Simulation summary

Formula, Space group, measured, Theory, Remark, Result
hexagonal Ir2Ta, "P63/mmc, hexagonal", -, r²SCAN, -, total magnetic moment per atom 0.00 μB per atom
orthorhombic GeMnNi6Te, "Cmcm, orthorhombic", -, r²SCAN+rVV10, -, ρ 8.51 g/cm3; energy relative to the most stable decomposition products 93 meV per atom; E_coh 4.55 eV/atom; total density of states (TDOS) at EF 0.59 per eV per atom
tetragonal MnSiY, "I4/mmm, tetragonal", -, r²SCAN, -, formation enthalpy -0.63 eV/atom
trigonal AuF4Na3, "P-3m1, trigonal", -, a fit to the RPA's screening (on r²SCAN's bands), -, inverse screening length 1.27 Å⁻¹
tetragonal CFKO2, "I41cd, tetragonal", -, r²SCAN, -, ρ 2.22 g/cm3; energy relative to the most stable decomposition products 63 meV per atom; E_coh 4.93 eV/atom
tetragonal CsMn2Sb2, "I4/mmm, tetragonal", -, GGA-PBEsol, -, theoretical Eg 0.00 eV
orthorhombic Sm(OH)F2·H2O, "Amm2, orthorhombic", -, vdW-DF-cx, -, ρ 4.67 g/cm3
NaLiPb2F6, Fm-3m, -, r²SCAN+rVV10, -, total magnetic moment per atom 0.00 μB per atom
hexagonal AuPaZn, "P63/mmc, hexagonal", -, r²SCAN, the magnetic order is undecided, largest atomic magnetic moment 0.98 μ_B; saturation magnetisation μ_0M_s 0.25 T; abs((N_↑ − N_↓)/(N_↑ + N_↓)) at EF 39 %; energy of the lowest non-ferromagnetic order relative to the ferromagnetic state 1 meV per magnetic atom
MnNiZn, I4mm, -, r²SCAN, -, ρ 7.81 g/cm3; energy relative to the most stable decomposition products 19 meV per atom; E_coh 3.33 eV/atom; total density of states (TDOS) at EF 0.46 per eV per atom
MnP-type AsFe, -, "formation enthalpy -43.51 kJ/mol (westerveldite, 298.15 K)", r²SCAN, -, formation enthalpy -0.10 eV/atom
cubic Co2MnW, "Fm-3m, cubic", -, r²SCAN, -, theoretical Eg 0.00 eV